[r²SCAN] orthorhombic RuCo intermetallic (space group Pmma, no. 51): density of states within about 0.2 eV of the Fermi level = 1.048 states/eV per atom, mean Fermi velocity = 3.338 10⁵ m/s, spin polarisation near the Fermi level = 1.59 %, largest spin moment on one atom = 1.422 μB
[GGA-PBEsol] tetragonal CoAu₄Ni₂Cu intermetallic (space group P4mm, no. 99): elastic constant C13 = 176.2 GPa, elastic constant C33 = 201.6 GPa, elastic constant C44 = 94.27 GPa, largest spin moment on one atom = 1.800 μB, Poisson's ratio (Hill average) = 0.383, longitudinal speed of sound in a polycrystal = 4.043 km/s